First-principles data

At the r2SCAN level, Mg3Cu4Ga4 (#71) shows a ΔH_f of -0.11 eV per atom. At the r2SCAN+U+rVV10 level, Cu3(TeO3)2Cl2 (#12) shows a ΔH_f of -0.96 eV per atom.